First-principles data

| crystal | space group | method | result |
|---|---|---|---|
| Ba3HfV2O9 | C2 | r2SCAN+U | electron effective mass m* 1.90 m_e |
| NiP4 | #12 | r²SCAN | bare conduction-electron plasma energy E_p 5.22 eV; smallest principal value of unscreened ħω_p 4.12 eV; lowest plasmon excitation energy 20.93 eV; plasmonic quality factor −ε_1/ε_2 at 633 nm 0.05; solar absorptance at zero transmittance 44 %; visible light transmittance of a 10 nm film 39 % |
| CaMgPt2 | #47 | r²SCAN | average Ca Bader charge 1.35 e; average Mg Bader charge 1.63 e; average Pt Bader charge -1.49 e |
| Sc2AuSn | #139 | r²SCAN | zz component of the Sn electric-field-gradient tensor in its principal axis system -18.1 ×10²¹ V/m²; Sn-site field-gradient asymmetry parameter 0.00 |
| LaVN3 | #1 | r²SCAN | enthalpy of formation -1.25 eV per atom |
| LaMoN3 | #99 | r²SCAN | ε_1 at 633 nm 11; Im(ε) at 633 nm 3.4 |
| CaAu7In2Si2 | C2/m | r²SCAN | density of electronic states at ε_F 0.35 per eV per atom |
| Cs2HgTeBr6 | #225 | r2SCAN+rVV10 | enthalpy of formation -1.07 eV per atom |
| MgAs4 | #92 | r2SCAN shifted to the HSE06 gap | long-wavelength refractive index 3.33; optical permittivity ε_opt 11.1; real part of the complex refractive index at 589 nm 4.02; double refraction at long wavelengths 0.160; double refraction for 589 nm light 0.112; direct absorption edge (α = 1 μm⁻¹) 1.63 eV |
| double perovskite Cs2BiCuCl6 | - | HSE | theoretical band-gap energy 2.09 eV |
| La6RuSe5 | #12 | r2SCAN+rVV10 | net magnetic moment μ 0.11 μ_B/atom |
| EuB2O4 | #60 | r2SCAN shifted to the HSE06 gap | a-axis refractive index at 589 nm 1.78; index of refraction along b at a wavelength of 589 nm 1.77; n (E ∥ c, λ = 589 nm) 1.76 |
| TlPHS3 | C2/m | r²SCAN | occupation n_3p per S atom 4.5; normalized first moment of the occupied S 3p projected density of states about the VBM -2.41 eV |
| Sr2PdTiO6 | #225 | r²SCAN | ΔE(VB1–VB2) 0.00 eV |
| Ba5BiI5 | #12 | HSE | theoretical band-gap energy 0.00 eV |
| LaRhH2 | P4/mmm | r²SCAN | 400–700 nm absorption cross section per volume of a sphere in water in the small-particle limit 22 μm²/μm³; 700–1350 nm absorption cross section per volume of a sphere in water in the small-particle limit 9.8 μm²/μm³ |
| AuInGa2 | #11 | r²SCAN | mean Au Bader volume 23.9 Å³; mean In Bader volume 20.5 Å³; mean Ga Bader volume 17.6 Å³ |
| MnPaSbO6 | #163 | r2SCAN+U shifted to the HSE06 gap | direct absorption edge (α = 1 μm⁻¹) 4.15 eV; theoretical absorption onset relative to the band gap 0.18 eV; direct absorption edge (α = 10 μm⁻¹) 4.76 eV; direct-transition absorption coefficient α(589 nm) 0.00 per μm; ideal solar cell efficiency η (thickness L = 0.5 μm, direct absorption) 0.0 % |
| Ba2CrF6 | P21/c | r2SCAN+U | net magnetic moment μ 0.00 μ_B/atom |
| Li2Tl3NpS6 | #12 | r²SCAN | m*_h (4° off [101]) 0.58 m_e; hole effective mass along b 1.3 m_e; m*_h (11° off [10−1]) 2.4 m_e |
| Hf3S | #63 | r²SCAN | imaginary dielectric function ε_2 (interband only) at 3 eV 16; imaginary dielectric function ε_2 (interband only) at 5 eV 8.4 |
| CsMgCl3 | P63/mmc | r2SCAN+rVV10 | average Cs Bader charge 0.88 e; average Mg Bader charge 1.73 e; average Cl Bader charge -0.87 e |
| TlMgFeCl5 | #15 | r2SCAN+U+rVV10 | electron effective mass for density of states calculations 17 m_e; effective DOS N_c (T = 300 K) 1.8e+21 per cm³; CB1–CB2 separation within the CBM spin channel 0.00 eV; m_h* 11 m_e; effective hole mass for density of states calculations 9.6 m_e; effective density of states in the valence band at 300 K 7.4e+20 per cm³ |
| Ti3Pt2Ga4 | #12 | r²SCAN | density of electronic states at ε_F 0.35 per eV per atom |